Simulation summary

With r2SCAN+rVV10, we obtain for the reaction N-H* + Si2Cl6 → N-Si(SiCl3)Cl2* + HCl (first ligand exchange; SiCl3 = trichlorosilyl) on Si(100)-(2×1), with one NH2 and one H on each dimer, and every NH2 on the same side of the row (1.18 nm² cell) (remark: this method missed its lab check on barriers) a transition-state energy (relative to the separated reactants) of -0.33 eV and a reverse barrier (from the adsorbed products) of 0.70 eV.
With rev-vdW-DF2, we obtain for the band of the Hf-O stretch of O bonded to Hf and Mo (mixed with the antisymmetric Hf-O stretch of O bonded to three Hf and Mo; Mo-O stretch of O bonded to three Hf and Mo; one mode per cell) at the reacting site before the step O-H* + O-MoO2Cl* → (O)2MoO2* + HCl (earlier: MoO2Cl2 binds at O-H and loses Cl as HCl) on hydroxyl-terminated monoclinic HfO2(-111) with 2.3 terminal and 2.3 bridged OH per nm² (lateral cell size 1.3 nm²) (remark: such values missed their lab check in r2SCAN+rVV10; other bonds also changed, which the equation doesn't show) a harmonic wavenumber of 490 cm-1.
Calculations on (100) cleavage through a layer of substitutional Sc on Mo sites in Mo (Im-3m, cubic) (2.52 Sc atoms/nm² (1 per 4 primitive surface cells), charge-neutral supercell, cleaved between atomic layers 1.58 Å apart) with r2SCAN (remark: r2SCAN probably overstates the clean faces' magnetism) yield a rigid separation energy (rigidly separated, far apart) of 6.930 J/m².
Calculations on Ru_5 on the α-cristobalite SiO2(101) surface, surface Cl concentration 4.9 nm⁻² (most stable configuration found, no reaction with the surface) with rev-vdW-DF2 (remark: the same calculation in r2SCAN+rVV10 missed its lab check; may include a change of the surface itself; rests on an intact structure that is metastable against reacting with the surface; the heaped form may be barely stable, or a saddle) yield a binding energy per atom against isolated adatoms (positive if bound) of 2.76 eV and an energy to detach one atom as an isolated adatom of 4.37 eV.
Calculations on the sublimation 1/2 Hf2(C6H15NSi)2(NMe2)4(s) → HfC10H27N3Si(g) (C6H15NSi has SMILES CC(C)(C)[Si](C)(C)[N-2]) (molecular crystal, SG P21/c, 2 f.u./primitive cell) with PBE0-D4//rev-vdW-DF2 (remark: the same calculation in rev-vdW-DF2 missed its lab check on differences between like compounds) yield a sublimation enthalpy at 298 K of 337.4 kJ/mol.
Calculations on an H atom (neighbours Zn at 1.63 Å (which has 3 O), Zn at 1.73 Å (4 O), Zn at 1.97 Å (4 O); nearest O at 2.47 and 2.49 Å) at interstitial H (charge -1; as H on metal; nearest metals Zn at 1.6 Å, Zn at 1.7 Å, Zn at 2.0 Å, Zn at 2.7 Å and Zn at 3.4 Å) in Ga-Zn-O in the amorphous phase (Ga:Zn at. ratio 1:2) with HSE06 on r2SCAN geometries (remark: such values missed their lab check, which had only other elements; a learned potential made the glass; usually not the lowest form at this charge) yield a quadrupole coupling C_Q of ²H of 0.043 MHz and a field-gradient asymmetry η of 0.83.
With PBEsol on HSE06 geometries, we obtain for La on Al's site next to Zr on Al's site in alpha-Al2O3 (R-3c) (charge -1, spin 1, about C1 symmetry, nucleus: Al with 6 O at 1.73 to 2.03 Å, 3.32 Å from the atom with the most spin) (remark: the isotropic part lacks core polarization) an isotropic ²⁷Al hyperfine coupling a of 16.6 MHz and an axial ²⁷Al hyperfine coupling b (A∥ = a + 2b) of 0.75 MHz.
With HSE06 on r2SCAN geometries, we obtain for substitutional Se on the P site at the P-core 30° Shockley partial in InP (F-43m, cubic) (Burgers vector 1/6⟨112⟩, line along ⟨110⟩, glide plane (111), core structure: glide set, with its core atoms paired along the line, one defect per 16.7 Å of line) (remark: the same calculation in r2SCAN missed its lab check in Si; only the best place tried, as it's hardly bound or is repelled; includes the potential of a charged line, which depends on the cell) a binding energy to the dislocation (positive if they attract, charge +1) of -0.04 eV.